Simulation summary

- monoclinic hafnia (P2₁/c, #14), F-for-O substitution next to the H interstitial (F(O)–Hᵢ), charge -1, spin 1/2, on the O site with 3 Hf at a mean 2.08 Å, about C1 symmetry, nucleus: Hf with 7 O at 2.05 to 2.22 Å, 4.08 Å from the atom with the most spin: PBEsol on HSE06 geometries (remark: hardly checked against measurements for such a metal; this charge is never the stable one; the orbital term is left out, and may be large; the isotropic part lacks core polarization) isotropic component of the ¹⁷⁷Hf hyperfine tensor 21.9 MHz, dipolar ¹⁷⁷Hf hyperfine coupling constant T (A∥ = a_iso + 2T) -0.97 MHz